Simulation summary

Formula  Symmetry  System  Functional  Remark  Result
Ti2Al3  I4/mmm  (100) surface, 7.0 Å film  r2SCAN  -  calculated Eg 0.0 eV
NbRhCoGa  F-43m  -  PBEsol  -  lattice parameter a 6.053 Å; ρ_calc 9.716 g/cc; mean nearest-neighbor separation 2.621 Å; shortest nearest-neighbor distance 2.621 Å
YRh₂NiB  No. 10  substitutional C impurity at the B site (CB), site fraction 1/6  r2SCAN  -  energy of substitution 1.6 eV
YTaN₂  No. 62  (010)-oriented surface, d_slab = 4.8 Å  r2SCAN  -  mean nearest-neighbor separation 2.049 Å; vertical distance between the film's topmost and bottommost nuclei 3.311 Å; shortest nearest-neighbor distance 1.924 Å
GeSeTe  P3m1  -  r²SCAN+D3(BJ)  -  mean density of states in a window of roughly ±0.2 eV centred on EF 0.496 states/eV per atom; mean Fermi velocity ⟨vF⟩ 5.680 10⁵ m/s
TiNb₂Mo₆  No. 2  (010)-oriented surface, d_slab = 13.3 Å  PBEsol+DMFT  -  maximum long-time d-shell magnetic moment in the paramagnetic phase 0.139 μB; maximum short-time (τ = 0) d-shell moment 1.807 μB; quasiparticle mass enhancement 1.124
TiNbSi  No. 189  -  r²SCAN+D3(BJ)  -  formation energy per atom -0.8 eV per atom
Mo₂S₃Te  No. 10  neutral native Te interstitial (Teᵢ), 24-atom cell, chemical potentials of the pure elements  MACE-MPA-0 (machine-learned potential)  doubtful: it includes the strain energy of another functional's geometry  formation enthalpy 2.6 eV